First-principles data

Formula  Symmetry  System  lab value  Functional  Remark  Result
ZrTiN2  P-6m2  -  -  PBEsol  -  lattice constant a 3.046 Å; lattice constant c 5.254 Å; density 6.571 g/cm³; mean distance to the nearest neighbour 2.175 Å; shortest distance between two atoms 2.154 Å
ordered AlSe0.75S0.25  P3m1, trigonal  As_S, 25% As-doped  -  r²SCAN+D4  -  largest spin moment on one atom 0.194 μB
MgGeN2  R3m, rhombohedral  -  -  PBEsol  -  lowest optical phonon at the zone centre (negative if imaginary) 150.8 cm⁻¹
ZrSnSe4  P2/m, monoclinic  -  -  PBE+D3(BJ)  -  energy of formation -0.8 eV per atom
Hf4CN3  R-3m  B substituting for N (site 1 of 2), 8.33% B  -  PBE  doubtful: the k-mesh, or the interpolation on it, may be too coarse  density of states within about 0.4 eV of the Fermi level 0.254 states/eV per atom
Hf2TiCN2  P-3m1, trigonal  Vac_N^{×}, 24-atom host supercell, chemical potentials taken from the elemental phases  -  PBE  -  defect formation energy 2.9 eV
ordered Al0.25In0.75N  P-43m, cubic  -  -  r2SCAN  -  shear modulus (Hill average) 68.65 GPa; Young's modulus (Hill average) 179.6 GPa; energy of mixing from AlN and InN in the F-43m structure 37.49 meV/atom; Poisson's ratio (Hill average) 0.308; Vickers hardness (empirical estimate) 10.37 GPa; longitudinal speed of sound in a polycrystal 6.277 km/s
(1 1 0) 3C-SiC surface  -  15.4-Å-thick slab passivated with hydrogen  bulk SiC (3C, F-43m): band gap 2.36 eV (300 K)  HSE06@PBE  -  calculated band gap 2.6 eV